Compound  System  Method  Remark  Core-level Zn 2p3/2 binding-energy shift (relative to the substrate's own line) [eV]
ZnO(101̄0) (wurtzite), fluorinated, 11.9 F per square nanometre  surface Zn atom (bonded to O and 2 F, and to O of the adsorbate; 0.9 Å below the adsorbate-free surface's top heavy atom; one of 2 alike) beside reacted acetylacetone (enol) (split into C5H7O2 (on Zn) and H (on O)), coverage = 0.75/nm2  HSE06 ΔSCF on r2SCAN+rVV10 geometries  its lab check passed, but had no case like this; the surface is metastable, as it has a lower form; other products may be lower  -0.06